Crystal	Case	Method	Remark	TS energy shift, covered minus clean surface, gas-referenced [eV]
the reaction Ru(chd)(CO)3* + O* → Ru(CO)3* + cyclo[CH(O)CH2CH2CHCHCH]* on Ru(0001) precovered with 5.0 O per nm²	1.59 nm² cell, chd: 1,3-cyclohexadiene	r2SCAN+rVV10//rev-vdW-DF2	the same calculation in rev-vdW-DF2 missed its lab check on clean surfaces' barriers; the layer rearranges into a higher form than its reference, and a lower one may exist; only an estimate, as no saddle converged; the clean surface's cell may differ in width; the clean surface's value is doubtful	1.45
H₂* → 2 H* on C₆H₆-precovered Mo(110) (1.1 C₆H₆/nm²)	cell cross-section 1.75 nm^2	r2SCAN+rVV10//rev-vdW-DF2	the same calculation in rev-vdW-DF2 missed its lab check on clean surfaces' barriers; the clean surface's cell may differ in width	0.04